| Compound | Symmetry | Case | Theory | Remark | Hf-177 isotropic HFCC [MHz] | b(¹⁷⁷Hf) in A∥ = a + 2b [MHz] |
|---|---|---|---|---|---|---|
| monoclinic HfO₂ | P2₁/c, No. 14 | F substituting for O adjacent to an O monovacancy, charge 0, spin 1/2, on the O site with 4 Hf at a mean 2.20 Å and the O site with 3 Hf at a mean 2.08 Å, about C1 symmetry, nucleus: Hf with 5 O at 2.09 to 2.22 Å and 1 F at 2.21 Å, with the most spin | r2SCAN on HSE06 geometries | hardly checked against measurements for such a metal; the orbital term is left out, and may be large; the isotropic part lacks core polarization | -9.63 | 7.08 |